Computed values

Compound & Space group & Case & Method & Remark & Substitutional energy [eV] \\
\hline
M-type GdTaO4 & C2/c & Hf substituting for Gd, 1 in 4 & HSE06 hybrid DFT & doubtful: it includes the strain energy of another functional's geometry & 2.34 \\
SrNiAl2 & Cmcm & Sn-for-Al substitution (Sn_Al), 1 out of 16 & HSE06 hybrid DFT & - & -0.16 \\
V3Al2C & P4132 & B-for-C substitution (B_C), 1 out of 4 & PET-OMAD-S (machine-learned potential) & - & 0.52 \\
CdZn3S3Se & P3m1 & Ga substituting for Cd (next to 4 S), 1 in 8 & r2SCAN meta-GGA & - & 1.18 \\
LiBa2RuO6 & R-3m & Ca-for-Li substitution (Ca_Li), 1 out of 4 & DFT (PBEsol) & - & -2.13 \\
hexagonal delafossite ScCuO2 & - & Mo-for-Sc substitution (Mo_Sc), 1 out of 8 & HSE06 hybrid DFT & doubtful: it includes the strain energy of another functional's geometry & 5.37 \\
InGaAlAs3 & P3m1 & Se-for-As substitution (Se_As) (next to 1 Al and 3 Ga), 1 out of 12 & PET-MAD-S 1.6 (machine-learned potential) & - & -0.23 \\
6H-SiC & P63mc & Li-for-Si substitution (Li_Si) (site 1 of 3), 1 out of 24 & GAM & doubtful & 5.18 \\
Co2HfSi2 & I4/mmm & Li-for-Hf substitution (Li_Hf), 1 out of 5 & PET-OMAD-S (machine-learned potential) & - & 2.22 \\
ferroelectric LiTaO3 & R3c & B substituting for Li, 1 in 8 & r2SCAN+rVV10 & - & 4.48 \\
Ti6CuAl5 & Cmmm & Nb-for-Ti substitution (Nb_Ti) (next to 6 Al, 2 Cu and 4 Ti), 1 out of 18 & DFT (PBEsol) & - & 0.15 \\
Y2Pd5Si2 & P4/mmm & Bi-for-Si substitution (Bi_Si), 1 out of 8 & r2SCAN meta-GGA & - & 2.05 \\
Y2PTe & R3m & Zr-for-Y substitution (Zr_Y) (3-fold site), 1 out of 14 & HSE06 hybrid DFT & - & 1.00 \\
Sn2Si5 & P1 & Ge-for-Si substitution (Ge_Si) (site 7 of 10), 1 out of 20 & SCAN & doubtful: it includes the strain energy of another functional's geometry & 0.00 \\
WMo2S5Te & P3m1 & Se-for-Te substitution (Se_Te), 1 out of 7 & HSE06 hybrid DFT & doubtful: it includes the strain energy of another functional's geometry & -1.12 \\
Mo2V2S7Se & P3m1 & Cr-for-Mo substitution (Cr_Mo) (site 1 of 2), 1 out of 6 & DFT-LDA & doubtful: it includes the strain energy of another functional's geometry & 0.86 \\